Formula & Case & Functional & Remark & Average effective coordination number (ECN) of strontium atoms & Mean strontium bond length ⟨d⟩ [Å] & Average q_Bader(Sr) [e] & Closest Sr-to-O-vacancy distance [Å] & Average change in the vectors between bonded atoms far from any dopant [Å] \\
\hline
Pca2_1 ZrO2 (100) slab in vacuum (6 cation layers) & polar axis c, 1×2 cell, bare, doped with 1 Sr for Zr and 1 O vacancy per 51 Å² cell, dopants in the middle layers & r²SCAN+rVV10 & not checked against measurements; the doped film is only metastable & 6.2 & 2.409 & 1.59 & 1.89 & 0.12 \\